Simulation summary

Tl2TeCl4Br2 [I4/mmm] / OFR2 / volume per atom: 29.1 Å3/atom
In5C3N [P6_3mc] / DFT (r2SCAN) / volume per atom: 16.8 Å3/atom